Sc2AgCuCl8 (P-4), biaxial ε_∥ = +1.5%, (110) plane by DFT (PBE) → m_e* 1.21 m_0